Calculations on a single Pd adatom at a type-A step edge (square microfacet) of Re(0001) with transition-state theory on RPBE with r2SCAN+rVV10's prefactor (remark: the same calculation in r2SCAN+rVV10 missed its lab check on barriers) yield a single-path hop rate of a step-attached adatom along the step foot at 25 °C of 4.3 s⁻¹, a single-path hop rate of a step-attached adatom along the step foot at 100 °C of 1100 s⁻¹, a single-path hop rate of a step-attached adatom along the step foot at 250 °C of 610000 s⁻¹ and a single-path hop rate of a step-attached adatom along the step foot at 400 °C of 2e+07 s⁻¹.